[r2SCAN+rVV10] hydroxylated (101) surface of α-cristobalite SiO2, 4.9 OH nm⁻², all single silanols, reaction O-H* + SiMe3(NMe2) + H2O → O-SiMe3* + HNMe2 + H2O (first ligand exchange), A = 1.63 nm² per surface cell: Si-O bond length of the newly formed bond in the product = 1.67 Å
[r2SCAN+rVV10] Si(100)-(2×1), with one H on each dimer atom, etch step (*Si)Si(OH)3 + H2O2(g) → *Si(OH) + Si(OH)4(g) (H2O2 breaking the last Si-Si back bond; once the site has reacted with 2 H2O), 1.18 nm² cell: length of the newly formed Si-O bond in the product = 1.67 Å